An O atom (bonded to 1 Zn at 1.98 Å and 3 Hf at 2.06 to 2.55 Å; 2.1 Å from the defect's centre; 1.8 Å into the amorphous HfO2 from the interface) at an O vacancy (charge 0; 0.1 Å into the amorphous HfO2 from the interface) in a stack of a-HfO2-coated a-In3GaZn2O8 was studied in HSE06 ΔSCF (remark: atoms' shifts narrowly missed their lab check; one small model of the interface), where its ΔEB(O 1s) relative to the same atom in the defect-free system equals 0.06 eV.